DFT results

rhombohedral cadmium phosphorus triselenide (R-3) by r2SCAN+rVV10 -> phonon free energy at 50 K 31 meV atom⁻¹, phonon free energy at 100 K 26 meV atom⁻¹, phonon free energy at 200 K 3 meV atom⁻¹, phonon free energy at 298 K -31 meV atom⁻¹, phonon free energy at 600 K -176 meV atom⁻¹, phonon free energy at 1000 K -427 meV atom⁻¹
trigonal NiTiTeO6 (P-31c) by r2SCAN+U -> phonon free energy at 50 K 74 meV atom⁻¹, phonon free energy at 100 K 73 meV atom⁻¹, phonon free energy at 200 K 66 meV atom⁻¹, phonon free energy at 298 K 52 meV atom⁻¹, phonon free energy at 600 K -24 meV atom⁻¹, phonon free energy at 1000 K -180 meV atom⁻¹
orthorhombic CaAgAsO4 (Cmcm) by r²SCAN -> phonon free energy at 50 K 62 meV atom⁻¹, phonon free energy at 100 K 59 meV atom⁻¹, phonon free energy at 200 K 46 meV atom⁻¹, phonon free energy at 298 K 25 meV atom⁻¹, phonon free energy at 600 K -77 meV atom⁻¹, phonon free energy at 1000 K -267 meV atom⁻¹
rhombohedral Li16Nb2ON8 (R-3) by r²SCAN -> phonon free energy at 50 K 79 meV atom⁻¹, phonon free energy at 100 K 78 meV atom⁻¹, phonon free energy at 200 K 74 meV atom⁻¹, phonon free energy at 298 K 63 meV atom⁻¹, phonon free energy at 600 K -4 meV atom⁻¹, phonon free energy at 1000 K -147 meV atom⁻¹